orthorhombic La2Te (No. 62), wavelength: 633, thickness: 10; r2SCAN+rVV10; plasma energy (minimum over polarisation directions) 1.39 eV; middle principal plasma frequency normalised by the highest 0.91; R at 633 nm 60 %; plasmonic FOM (−Re ε/Im ε) at 633 nm 0.54; L* value 79; CIELAB a* -3
Rb3O (P63/mcm); r2SCAN; plasma energy (minimum over polarisation directions) 1.70 eV; middle principal plasma frequency normalised by the highest 0.72; planar-surface αs 75 %; visible light transmittance of a film 10 nm thick 88 %; plasmonic FOM (−Re ε/Im ε) at 633 nm 0.00; R at 633 nm 15 %
orthorhombic InNb2S4 (No. 44), wavelength: 1240, thickness: 10; r2SCAN; plasma energy (minimum over polarisation directions) 0.31 eV; middle principal plasma frequency normalised by the highest 0.91; R at 1240 nm 26 %; plasmonic FOM (−Re ε/Im ε) at 1240 nm 0.00; L* value 66; CIELAB a* 1
monoclinic Bi5Cu4S10 (No. 12), wavelength: 555, thickness: 200; PBEsol; plasma energy (minimum over polarisation directions) 0.64 eV; middle principal plasma frequency normalised by the highest 0.83; R at 555 nm 46 %; plasmonic FOM (−Re ε/Im ε) at 555 nm 0.00; L* value 73.5; CIELAB a* 0.00
monoclinic Sc3S4 (No. 12); r2SCAN+rVV10; plasma energy (minimum over polarisation directions) 2.34 eV; middle principal plasma frequency normalised by the highest 0.95; planar-surface αs 67 %; visible light transmittance of a film 10 nm thick 82 %; plasmonic FOM (−Re ε/Im ε) at 633 nm 0.00; R at 633 nm 13 %
orthorhombic Ti2NbSn (No. 63), wavelength: 633, thickness: 10; PBEsol; plasma energy (minimum over polarisation directions) 2.79 eV; middle principal plasma frequency normalised by the highest 0.91; R at 633 nm 55 %; plasmonic FOM (−Re ε/Im ε) at 633 nm 0.00; L* value 78; CIELAB a* 0.00
CaIrO3 (Pnma); r2SCAN; plasma energy (minimum over polarisation directions) 1.68 eV; middle principal plasma frequency normalised by the highest 0.91; planar-surface αs 68 %; visible light transmittance of a film 10 nm thick 56 %; plasmonic FOM (−Re ε/Im ε) at 633 nm 0.00; R at 633 nm 24 %
hexagonal Li5Ni3N3 (No. 189); r2SCAN; plasma energy (minimum over polarisation directions) 1.23 eV; middle principal plasma frequency normalised by the highest 0.14; planar-surface αs 54 %; visible light transmittance of a film 10 nm thick 64 %; plasmonic FOM (−Re ε/Im ε) at 633 nm 0.23; R at 633 nm 46 %
tetragonal Sr4InO5 (No. 79); r2SCAN+rVV10; plasma energy (minimum over polarisation directions) 0.63 eV; middle principal plasma frequency normalised by the highest 0.21; planar-surface αs 79 %; visible light transmittance of a film 10 nm thick 94 %; plasmonic FOM (−Re ε/Im ε) at 633 nm 0.00; R at 633 nm 11 %
tetragonal Y4Bi3Te (No. 139); r2SCAN; plasma energy (minimum over polarisation directions) 3.25 eV; middle principal plasma frequency normalised by the highest 1; planar-surface αs 61 %; visible light transmittance of a film 10 nm thick 36 %; plasmonic FOM (−Re ε/Im ε) at 633 nm 0.00; R at 633 nm 37 %
cubic barium platinate (BaPtO3) (No. 221); r2SCAN; plasma energy (minimum over polarisation directions) 4.86 eV; middle principal plasma frequency normalised by the highest 1; planar-surface αs 47 %; visible light transmittance of a film 200 nm thick 0.00 %; plasmonic FOM (−Re ε/Im ε) at 555 nm 0.25; R at 555 nm 31 %
orthorhombic Cu2MnTe3 (No. 44); r2SCAN; plasma energy (minimum over polarisation directions) 3.61 eV; middle principal plasma frequency normalised by the highest 0.88; planar-surface αs 53 %; visible light transmittance of a film 10 nm thick 66 %; plasmonic FOM (−Re ε/Im ε) at 633 nm 0.00; R at 633 nm 16 %
tetragonal BaOsSi (No. 129), wavelength: 633, thickness: 10; PBEsol; plasma energy (minimum over polarisation directions) 1.32 eV; middle principal plasma frequency normalised by the highest 1; R at 633 nm 31 %; plasmonic FOM (−Re ε/Im ε) at 633 nm 0.00; L* value 66; CIELAB a* -3
full-Heusler Co2FeAl; r2SCAN; plasma energy (minimum over polarisation directions) 5.73 eV; middle principal plasma frequency normalised by the highest 1; planar-surface αs 42 %; visible light transmittance of a film 10 nm thick 10 %; plasmonic FOM (−Re ε/Im ε) at 633 nm 0.00; R at 633 nm 60 %
tetragonal La2SnO2 (No. 139); r2SCAN; plasma energy (minimum over polarisation directions) 0.55 eV; middle principal plasma frequency normalised by the highest 1; planar-surface αs 51 %; visible light transmittance of a film 10 nm thick 90 %; plasmonic FOM (−Re ε/Im ε) at 633 nm 0.00; R at 633 nm 36 %
Ni3InSnSe2 (R-3m), wavelength: 633, thickness: 10; PBEsol; plasma energy (minimum over polarisation directions) 2.70 eV; middle principal plasma frequency normalised by the highest 1; R at 633 nm 51 %; plasmonic FOM (−Re ε/Im ε) at 633 nm 0.00; L* value 76; CIELAB a* -1
Hf5NbN6 (C2/m); r2SCAN; plasma energy (minimum over polarisation directions) 5.44 eV; middle principal plasma frequency normalised by the highest 0.85; planar-surface αs 20 %; visible light transmittance of a film 200 nm thick 0.00 %; plasmonic FOM (−Re ε/Im ε) at 555 nm 2.28; R at 555 nm 82 %
hexagonal Fe3GaGe2 (No. 191), wavelength: 413, thickness: 10; r2SCAN; plasma energy (minimum over polarisation directions) 2.40 eV; middle principal plasma frequency normalised by the highest 0.83; R at 413 nm 47 %; plasmonic FOM (−Re ε/Im ε) at 413 nm 0.00; L* value 78; CIELAB a* -1
orthorhombic FeIr5Al6 (No. 65), wavelength: 633, thickness: 10; r2SCAN; plasma energy (minimum over polarisation directions) 4.93 eV; middle principal plasma frequency normalised by the highest 0.99; R at 633 nm 45 %; plasmonic FOM (−Re ε/Im ε) at 633 nm 0.00; L* value 71; CIELAB a* 1
cubic AlNb3N4 (No. 221), wavelength: 800, thickness: 10; PBEsol; plasma energy (minimum over polarisation directions) 8.36 eV; middle principal plasma frequency normalised by the highest 1; R at 800 nm 93 %; plasmonic FOM (−Re ε/Im ε) at 800 nm 4.31; L* value 95; CIELAB a* -4
orthorhombic Rh13Pt3 (No. 38), wavelength: 532, thickness: 10; PBEsol; plasma energy (minimum over polarisation directions) 7.07 eV; middle principal plasma frequency normalised by the highest 0.99; R at 532 nm 81 %; plasmonic FOM (−Re ε/Im ε) at 532 nm 1.35; L* value 92; CIELAB a* 0.00
inverse perovskite Er3InN, wavelength: 555, thickness: 200; PBEsol; plasma energy (minimum over polarisation directions) 3.34 eV; middle principal plasma frequency normalised by the highest 1; photon-energy span of the optically clear window above the lowest-lying plasmon mode 0.29 eV; R at 555 nm 59 %; plasmonic FOM (−Re ε/Im ε) at 555 nm 0.13; L* value 80.8
tetragonal Ga11Se16 (No. 115); r2SCAN; plasma energy (minimum over polarisation directions) 2.05 eV; middle principal plasma frequency normalised by the highest 1; planar-surface αs 71 %; visible light transmittance of a film 10 nm thick 62 %; plasmonic FOM (−Re ε/Im ε) at 633 nm 0.00; R at 633 nm 28 %
rhombohedral Sr2Rh3Ga (No. 166), wavelength: 1000, thickness: 10; r2SCAN; plasma energy (minimum over polarisation directions) 3.66 eV; middle principal plasma frequency normalised by the highest 0.86; R at 1000 nm 62 %; plasmonic FOM (−Re ε/Im ε) at 1000 nm 0.17; L* value 81; CIELAB a* -3